Simulation summary

Crystal; Symmetry; Theory; E_form [eV per atom]
tetragonal B₆Nb₂SiV₉; No. 124; r2SCAN; -0.67
tetragonal Co₄Fe₃Sn; No. 123; r2SCAN; -0.12